[DFT-r2SCAN] AgCo3Pd2Se8 (space group R3m): imaginary part of the interband dielectric function at 0.5 eV = 20, imaginary part of the interband dielectric function at 0.75 eV = 32, imaginary part of the interband dielectric function at 1 eV = 17, imaginary part of the interband dielectric function at 1.25 eV = 20, imaginary part of the interband dielectric function at 1.5 eV = 19, imaginary part of the interband dielectric function at 2 eV = 18
[DFT-r2SCAN] MnNi9Al2 (space group P4/mmm): imaginary part of the interband dielectric function at 0.5 eV = 62, imaginary part of the interband dielectric function at 0.75 eV = 55, imaginary part of the interband dielectric function at 1 eV = 44, imaginary part of the interband dielectric function at 1.25 eV = 33, imaginary part of the interband dielectric function at 1.5 eV = 33, imaginary part of the interband dielectric function at 2 eV = 28
[DFT-r2SCAN] BaRhGa6 (space group P4/mmm): imaginary part of the interband dielectric function at 0.5 eV = 66, imaginary part of the interband dielectric function at 0.75 eV = 60, imaginary part of the interband dielectric function at 1 eV = 44, imaginary part of the interband dielectric function at 1.25 eV = 27, imaginary part of the interband dielectric function at 1.5 eV = 21, imaginary part of the interband dielectric function at 2 eV = 18
[DFT-r2SCAN] ZrAu6In (space group Pmm2): imaginary part of the interband dielectric function at 0.5 eV = 77, imaginary part of the interband dielectric function at 0.75 eV = 61, imaginary part of the interband dielectric function at 1 eV = 44, imaginary part of the interband dielectric function at 1.25 eV = 31, imaginary part of the interband dielectric function at 1.5 eV = 26, imaginary part of the interband dielectric function at 2 eV = 20